Simulation summary

- As2OSeS in P1: r2SCAN meta-GGA (remark: without LO-TO splitting) highest zone-center phonon frequency 750 cm-1
- Na2MgZnAs2 in P-4m2: GAM volume 23.8 Å³/atom